First-principles data

orthorhombic Ni₆MnV (Pmm2) (+4.5% [010]/[100] shear strain) was studied in PBEsol, where its density of states within about 0.2 eV of the Fermi level equals 0.859 states/eV per atom, its spin polarisation near the Fermi level equals 7.18 %, its largest spin moment on one atom equals 2.854 μB, its energy relative to the unstrained cell equals 4.761 meV/atom and its shear stress equals 3.114 GPa.
Within vdW-DF, tetragonal ZnSiSb₂ (P4/mmm) is found to have a density of states within about 0.2 eV of the Fermi level of 0.525 states/eV per atom.
SiC7 (P-43m) was studied in HSE06, where its computed band gap equals 3.78 eV.
tetragonal HgPtSeTe (P4/mmm) was studied in LDA, where its computed band gap equals 0.00 eV.
Within GFN1-xTB (tight binding), tetragonal In₆P₃As₂Sb (P4̄m2) (remark: without LO-TO splitting) is found to have a top optical phonon of 338 cm⁻¹.
Within rVV10, trigonal SnGeS₄ (P3̄m1) (in the SnGeSe₄ lattice) is found to have a mean distance to the nearest neighbour of 2.623 Å and a mean distance from the S site to its 3 nearest neighbours of 2.623 Å.
Within r²SCAN, rhombohedral HfZrCN (R3m) (in the TiHfCN lattice) is found to have a computed band gap of 0.00 eV.
Within PBE, Ba3ZrSn2O9 (P4/mmm) is found to have a mean electron mass of 0.24 electron masses.
monoclinic VW₂Si₃ (Cm) was studied in PBEsol, where its density of states within about 0.2 eV of the Fermi level equals 0.523 states/eV per atom.
trigonal Sn₅C₄Ge (P3m1) was studied in PBEsol, where its density equals 6.468 g/cm³, its mean distance to the nearest neighbour equals 2.226 Å, its lattice constant a equals 3.505 Å, its lattice constant c equals 17.24 Å and its mean distance from the Sn site to its first shell of neighbours equals 2.168 Å.
Within vdW-DF-cx, monoclinic Sn₂Ni₂CuAg₃ (Pm) (remark: doubtful: it includes the strain energy of another functional's geometry) is found to have an energy of formation of 0.06 eV per atom.
tetragonal Ga₈CuY₂ (P4/mmm) was studied in PET-OMat-S (machine-learned potential), where its shear modulus (Hill average) equals 32.89 GPa, its Young's modulus (Hill average) equals 84.51 GPa, its elastic constant C11 equals 106.1 GPa, its elastic constant C12 equals 41.03 GPa, its elastic constant C13 equals 43.84 GPa and its elastic constant C33 equals 120.0 GPa.
Mg5ZnO6 (Amm2) was studied in HSE06, where its computed band gap equals 3.89 eV.
Zn6S3SeTe2 (P3m1) (+1.6% biaxial strain in the (0001) plane) was studied in PBEsol, where its mean electron mass equals 0.12 electron masses.
orthorhombic Ti₂ZrN₃ (Immm) ((001) in-plane biaxial strain of -0.5%) was studied in r²SCAN, where its volume equals 10.4 Å³ per atom.
rhombohedral MgAl₂O₄ (magnesium aluminate) (R3m) ((0001) in-plane biaxial strain of -1.5%) was studied in PBE, where its strain normal to the (0001) plane equals 0.741 %.
trigonal AlGaInAs₃ (P3m1) was studied in PBE+D3(BJ), where its energy of formation equals -0.28 eV per atom.
LT-PtTiGe ((111) in-plane biaxial strain of +1%, no out-of-plane cell relaxation) was studied in PBEsol (remark: without LO-TO splitting), where its top optical phonon equals 240 cm⁻¹.
Within PBEsol, BiFeO3 (P4mm) (remark: not the ground state) is found to have a net moment of 0.94 μB per atom. Experiment gives BiFeO3 (perovskite) a saturation moment per atom of 0.01 μB (in a saturating field, 5 K, weak ferromagnetism of canted antiferromagnet, epitaxial film, SQUID magnetometry).
trigonal Zn₃HgS₃Se (P3m1) was studied in optB88-vdW, where its elastic constant C13 equals 40.06 GPa, its elastic constant C33 equals 118.7 GPa, its elastic constant C44 equals 19.39 GPa, its Poisson's ratio (Hill average) equals 0.333, its longitudinal speed of sound in a polycrystal equals 4.178 km/s and its transverse speed of sound in a polycrystal equals 2.091 km/s.
Within LDA, a two-dimensional crystal of BiSb₃S₆ (uniaxial strain of +2% in the sheet plane, transverse to the shortest primitive vector) (remark: doubtful) is found to have an ionization potential of 5.64 eV.
Within PET-OMAD-S (machine-learned potential), Mo3Ag (Pm-3n) is found to have an energy of formation of 0.37 eV per atom.
double perovskite Cs2AgInBr6 (Fm-3m) was studied in LDA, where its volume equals 30.9 Å³ per atom.
tetragonal PbZrSr₂O₆ (I4/m) was studied in SCAN, where its mean electron mass equals 0.39 electron masses.